r²SCAN run on cubic trinickel silicide in Pm3̄m, cubic, additional atom of germanium, on a Si site, having kicked out the Si atom finished: net Bader charge of germanium = 0.24 e, magnetic moment on the Ge atom = 0 Bohr magnetons, relaxation volume = 22.6 Å^3, shortest Ge-Ni interatomic distance = 2.36 Å, shortest Ge-Si interatomic distance = 2.54 Å
r2SCAN on r2SCAN+rVV10 geometries run on buckled-dimer Si₀.₅Ge₀.₅(100)p(2×2) surface without adsorbates, surface Ge atom (bonded to 3 Si, and to Si of the adsorbate; 0.4 Å below the adsorbate-free surface's top heavy atom) beside reacted SiH2Cl2 (split into ClH2Si (on Ge) and Cl (on Si)), coverage 0.82 × 10¹⁴ cm⁻² (remark: one random arrangement of the alloy; other products may be lower) finished: net Bader charge of the germanium atom in the ground state = -0.36 e, Bader charge on Ge in the core-hole state, including the charge of the hole = -1.16 e